DFT results

formula	symmetry	case	functional	remark	result
TiPtNiCd	I-4m2	-	r2SCAN	-	electronic density of states near the Fermi level (within about 0.2 eV) 0.529 states/eV per atom; Fermi velocity averaged over the Fermi surface 2.089 10⁵ m/s
Y2ScHf3Ir6	Immm	-	MACE-MPA-0 (machine-learned potential)	doubtful: it relaxed to a cell whose proportions differ from the given one's by over 8%	volume per atom 18.5 Å3/atom
L10 AuCu	-	-1.5% (100) biaxial strain	LDA	-	electronic density of states near the Fermi level (within about 0.2 eV) 0.303 states/eV per atom; Fermi velocity averaged over the Fermi surface 10.99 10⁵ m/s
ordered Sc3Te0.5Se0.5	Amm2	+1% (001) biaxial strain	HISS+SOC	-	computed bandgap 0.00 eV
BaNb6O16	Amm2	-	r2SCAN	doubtful	electron effective mass m* 0.70 mₑ
Pb2FeAsO6	Fm-3m	-	optB88-vdW+SOC	not the ground state	largest atomic spin magnetic moment 3.899 Bohr magnetons; maximum absolute site-resolved orbital moment m_orb 0.026 Bohr magnetons
Zn4HgSeTe4	P1	+1.6% biaxial strain in the (001) plane	PBEsol	-	volume per atom 28.4 Å3/atom
Co5CuTi6	Cmmm	+2% (100) biaxial strain	r2SCAN	-	magnetic moment per atom 0.30 Bohr magnetons per atom
Cs2LiRhF6	P-3m1	-	WC	-	computed bandgap 2.26 eV
Hf6MnAsP	P-6	no spin	PBEsol	-	cell length a 7.298 angstrom; c lattice constant 3.477 angstrom; ρ 12.76 g cm⁻³; average nearest-neighbor distance 2.656 angstrom
Ag2SnPbTe4	Fmm2	with the lattice vectors of Ag2SnGeTe4	PBEsol	-	average nearest-neighbor distance 2.743 angstrom; mean Pb-site bond distance (CN = 4) 2.993 angstrom
La2FeGe4	Amm2	-	r2SCAN	doubtful	formation enthalpy -0.62 eV/atom
ordered CoS0.5Se0.5	I-42d	-	vdW-DF2	-	formation enthalpy -0.30 eV/atom
NiAgPd2Al2	P3m1	-	SCAN+rVV10	-	electronic density of states near the Fermi level (within about 0.2 eV) 0.411 states/eV per atom
BaPdS2	Cmcm	-	HSE06	-	computed bandgap 1.49 eV
ordered In0.25Ga0.375Al0.375As	P3m1	P3m1 ordering, 20% unlike pairs	r2SCAN	-	formation enthalpy -0.47 eV/atom